Task: estimate the r²SCAN result for K3Si(NO3)F6 (P63/mmc) (remark: without LO-TO splitting).
Answer: highest-frequency Γ mode without LO–TO splitting 1390 cm^-1

Q: What does r2SCAN+U give for fresnoite-type Ba<sub>2</sub>VSi<sub>2</sub>O<sub>8</sub> (remark: without LO-TO splitting)?
A: The highest-frequency Γ mode without LO–TO splitting is 1032 cm^-1.

Task: estimate the r²SCAN result for SrMn<sub>2</sub>As<sub>2</sub> (I4/mmm) (remark: without LO-TO splitting).
Answer: highest-frequency Γ mode without LO–TO splitting 244 cm^-1

Q: What does r²SCAN give for SrAg<sub>2</sub>P<sub>4</sub>O<sub>12</sub> (P4/nbm) (remark: without LO-TO splitting)?
A: The highest-frequency Γ mode without LO–TO splitting is 1254 cm^-1.

Q: What does r2SCAN+U+rVV10 give for In<sub>2</sub>CrZr<sub>2</sub>S<sub>6</sub> (C2/m) (remark: has imaginary modes; without LO-TO splitting)?
A: The highest-frequency Γ mode without LO–TO splitting is 322 cm^-1.

Task: estimate the r²SCAN result for SrAuF<sub>4</sub> (I4/mcm) (remark: without LO-TO splitting).
Answer: highest-frequency Γ mode without LO–TO splitting 464 cm^-1

Q: What does r2SCAN+U give for AgFe<sub>2</sub>F<sub>8</sub> (C2/m) (remark: without LO-TO splitting)?
A: The highest-frequency Γ mode without LO–TO splitting is 570 cm^-1.

Q: What does r²SCAN give for Cr<sub>2</sub>As (P4/nmm) (remark: without LO-TO splitting)?
A: The highest-frequency Γ mode without LO–TO splitting is 270 cm^-1.